InGaZnO4 in the amorphous state, In atom (neighbours O at 2.09, 2.14 and 2.17 Å; H at 2.25 Å; nearest metal Zn at 2.79 Å; 1.63 Å from the defect) with the most spin in its sphere at an O vacancy holding one H (charge 0; as H on metal; the missing O was bonded to 1 In and 3 Zn; nearest metals In at 1.6 Å, Zn at 2.2 Å, Zn at 2.3 Å, Zn at 3.0 Å and In at 3.2 Å) / HSE06 on r2SCAN geometries (remark: not checked against measurements; a learned potential made the glass; it may ionize in a larger cell; this method's Ga and In couplings were 30 to 70% too small in two measured radicals; the isotropic part lacks core polarization; this form is never the stable one in HSE06) / isotropic hyperfine constant A_iso of ¹¹⁵In 4524 MHz / principal hyperfine parameter Aii of ¹¹⁵In (smallest in magnitude) 4450 MHz / ¹¹⁵In hyperfine coupling tensor principal component (intermediate in magnitude) 4454 MHz / ¹¹⁵In hyperfine coupling tensor principal component (largest in magnitude) 4669 MHz